First-principles data

beryllium lead tin phosphide (Be2PbSnP4) (#82) by r2SCANh → volume 20 Å³ per atom
HgCd3Te4 (I-42m), (102) surface by r2SCAN+rVV10 → surface energy 0.3 J/m²
eta-OTi3Zn3 by r²SCAN → bulk modulus 148 GPa
HfRhSi (Pnma), (101) surface by r²SCAN → work function 3.8 eV
KAgSn3 intermetallic (#107), (100) slab by r2SCAN+rVV10 → surface energy 0.5 J/m²
calcium niobium oxide (Ca5Nb5O17) (#58) by r²SCAN → net moment 0.0 μB per atom
MgO4Se (#63), (112) slab by r2SCAN+U+rVV10 → ionization potential 8.1 eV
bismuth cobalt iron oxide (Bi5CoFe4O15) (#1) by r²SCAN → volume 13 Å³ per atom
Cu2ZnSiSeS3 (Cm), (111) surface by r²SCAN → surface energy 0.6 J/m²
FeNbO4 (C2/m) by r²SCAN → net moment 0.0 μB per atom
BaRuGa3 intermetallic (#221) by r²SCAN → shear modulus 47 GPa, Young's modulus 119 GPa
skippenite (Bi2TeSe2) (R-3m) by r2SCAN+D4 → density 7.48 g/cm³, energy above competing phases 41 meV/atom [experiment: density = 7.94 g/cm³ (tetradymite structure, from X-ray cell)]